Calculated properties

When a struck O lattice atom in hafnia (monoclinic baddeleyite structure, axes a < b < c, β = 99°, bonded to 4 Hf, 192-atom cell at 0 K, kicked along [0.99 -1 -0.94], 71° from pointing at a bonded neighbour, on a line that passes 0.1 Å from the O atom 3.6 Å ahead, one trajectory after a recoil of 14.3 eV) is calculated with r2SCAN molecular dynamics, the number of surviving Hf vacancies is 0.00, the number of surviving O vacancies is 1, the number of surviving interstitials, off-site atoms and antisites is 2, the like-atom replacement count is 2 and the final displacement of the primary knock-on atom is 3.6 Å.